With PBE, we obtain for a 2D slab of Si₆As₅P (remark: doubtful) an electron affinity (EA) of 3.78 eV.
Calculations on a 2D slab of WMoS₂Te₂ (in-plane strain εxx = εyy = +2.4%) with HSE03 yield an electron affinity (EA) of 3.95 eV.
In experiments on ZnTe (zincblende, F-43m), the electron affinity is 3.53 eV. Calculations on wurtzite zinc telluride(101̄0) surface (3.7 Å thick) with HSE06@PBE yield an electron affinity (EA) of 2.79 eV.
Calculations on a 2D slab of In₄Se₃S [No. 8] (1L nanosheet) with HSE06@PBE (remark: doubtful) yield an electron affinity (EA) of 4.16 eV.